{"compound": "InGaN2", "space_group": "P3m1", "system": "-1.5% biaxial strain in the (11-20) plane", "method": "PET-OMAD-S (machine-learned potential)", "E_strain [meV atom⁻¹]": 5.212, "average in-plane normal stress (+ tensile, − compressive) [GPa]": -4.091}
{"compound": "AgCuIn2S4", "space_group": "No. 82", "method": "DFT (r2SCAN)", "remark": "doubtful: it includes the strain energy of another functional's geometry", "formation energy per atom [eV per atom]": -0.62}
{"compound": "HfZrN2", "space_group": "No. 129", "system": "(001) plane strained biaxially by -2%", "method": "SevenNet-0 (machine-learned potential)", "cell volume per atom [A^3/atom]": 11.8}
{"compound": "MgZn6Se7", "space_group": "No. 160", "system": "(0001) plane strained biaxially by +1.6%", "method": "DFT (PBE)", "cell volume per atom [A^3/atom]": 24.6}
{"compound": "Zr2HfGeO8", "space_group": "No. 8", "method": "BLYP", "remark": "doubtful", "harmonic average of the effective mass of holes over crystal directions [m₀]": 6.258}
{"compound": "SrPbSn2O6", "space_group": "No. 123", "method": "DFT (r2SCAN)", "remark": "doubtful", "cell volume per atom [A^3/atom]": 13.5}
{"compound": "Ca3SeTe2", "space_group": "No. 187", "method": "DFT (PBEsol)", "length of lattice vector a [Å]": 4.273, "unit-cell parameter c [Å]": 11.17, "ρ_calc [g/cc]": 4.271, "⟨d_NN⟩ [Å]": 3.071}
{"compound": "HfTiSi2O8", "space_group": "No. 47", "method": "DFT (PBEsol)", "computed direct band gap [eV]": 1.545}
{"compound": "D022 TaAl3", "space_group": "I4/mmm", "method": "PET-MAD-S 1.6 (machine-learned potential)", "bulk modulus [GPa]": 131}
{"compound": "MgNiO2", "space_group": "No. 227", "method": "MACE-MPA-0 (machine-learned potential)", "cell volume per atom [A^3/atom]": 9.7}
{"compound": "In4As3N", "space_group": "P-43m", "method": "DFT (PBE)", "cell volume per atom [A^3/atom]": 25.6}
{"compound": "Sr2CuO3", "space_group": "No. 71", "system": "(001) plane strained biaxially by -2.4%", "method": "PBE+D3", "DOS near E_F (about ±0.2 eV) [states/eV per atom]": 0.127}